| Crystal | Case | Functional | Remark | Average bond length around Te [Å] | Displacement of the Te atom from its ideal lattice site [Å] | Average bond length of the replaced host atom before doping [Å] |
|---|---|---|---|---|---|---|
| heavily tellurium-doped BP (F-43m, 1.3×10²¹ dopant atoms/cm³ on 3.12% of the phosphorus sites) | r2SCAN cell size and shape kept as before doping, periodically spaced neutral dopants, local point group -43m | r2SCAN | not checked against measurements | 2.173 | 0.00 | 1.964 |